First-principles data

Formula	System	Method	Remark	Result
a-In–Ga–Zn–O with cation ratio In:Ga:Zn = 1:1:2	O atom (bonded to 1 In and 2 Ga; 2.63 Å from the defect) at an O vacancy holding one H (charge -1; as H on metal; the missing O was bonded to 1 Ga and 2 Zn; nearest metals Zn at 1.6 Å, Zn at 1.9 Å, Ga at 2.0 Å, Zn at 2.9 Å and Ga at 3.3 Å)	HSE06 on r2SCAN geometries	such values missed their lab check; a learned potential made the glass; it may ionize in a larger cell; metals trap two of the electrons, and in HSE06 such forms are almost never as stable as charge +1	¹⁷O QCC (C_Q) 5.30 MHz
low-density a-InGaZnO₄ (ρ = 5.24 g/cm³)	O atom (bonded to 1 In, 1 Ga and 1 Zn; 3.58 Å from the defect) at interstitial H (charge -1; as a hydroxyl; nearest metals Ga at 2.4 Å, Zn at 2.8 Å, In at 2.9 Å, Ga at 3.0 Å and Ga at 3.2 Å)	r2SCAN	such values missed their lab check; a learned potential made the glass; it may ionize in a larger cell; metals trap two of the electrons, and in HSE06 such forms are almost never as stable as charge +1; includes a lasting rearrangement of the glass	¹⁷O QCC (C_Q) 4.93 MHz; quadrupole asymmetry parameter η 0.51
a-In–Ga–Zn–O with cation ratio In:Ga:Zn = 2:2:1	O atom (bonded to 1 In, 2 Ga and 1 Zn; 2.40 Å from the defect) at interstitial H (charge -1; as H on metal; nearest metals Ga at 1.8 Å, Zn at 1.9 Å, In at 2.0 Å, Ga at 3.3 Å and Zn at 3.7 Å)	LAK on r2SCAN geometries	such values missed their lab check; a learned potential made the glass; usually not the lowest form at this charge	¹⁷O QCC (C_Q) -4.10 MHz
amorphous indium zinc oxide with an atomic In:Zn ratio of 5:1	O atom (bonded to 3 In and 1 Zn at 1.95 to 2.43 Å), quenched sample no. 1, free of defects	r2SCAN with semicore states	such values missed their lab check; a learned potential made the glass	¹⁷O QCC (C_Q) 3.77 MHz